Calculated properties

The Au<sub>Rh</sub> defect (next to 5 Pt and 7 Rh) in Rh<sub>7</sub>Pt<sub>5</sub> [C2/m, No. 12] (site fraction 1/21) was studied in DFT (LDA) (remark: doubtful: it includes the strain energy of another functional's geometry), where its substitution energy E<sub>sub</sub> equals 0.7 eV.

The In<sub>Hf</sub> defect in Hf<sub>2</sub>S (dihafnium sulfide) [P6<sub>3</sub>/mmc, No. 194] (site fraction 1/16) was studied in DFT (LDA) (remark: doubtful: it includes the strain energy of another functional's geometry), where its substitution energy E<sub>sub</sub> equals 1.1 eV.

Within DFT-HSE06, LaIrSbO [P4/nmm, No. 129] is found to have a density of states N(E) averaged over approximately E<sub>F</sub> ± 0.4 eV of 0.271 states/eV per atom.

the (010) SrPdNiGa<sub>5</sub> surface [Imm2, No. 44] (d<sub>slab</sub> = 17.8 Å) was studied in DFT-r2SCAN, where its E<sub>surf</sub> equals 1.1 J m⁻².

Within DFT-HSE06, a neutral Mg-on-Al antisite in CaMgAl4 [F-43m] (48-atom cell) is found to have a density of states N(E) averaged over approximately E<sub>F</sub> ± 0.4 eV of 0.429 states/eV per atom.

The (11-20) surface of HgZnO2 [R-3m] (6.4 Å film) was studied in DFT-r2SCAN, where its E<sub>surf</sub> equals 0.5 J m⁻².

Hf<sub>3</sub>ZrN [Pm-3m, No. 221] was studied in DFT-r2SCAN, where its isotropic Poisson ratio (VRH) equals 0.269, its aggregate compressional wave velocity V<sub>P</sub> equals 4.699 km/s, its polycrystalline shear wave velocity equals 2.642 km/s and its θ<sub>D</sub> from the mean sound velocity equals 331.8 K.

Within DFT-PBEsol, the (010) surface of LaYFe2CGe2 [Cm] (10.0 Å film) is found to have a calculated bandgap energy of 0.0 eV.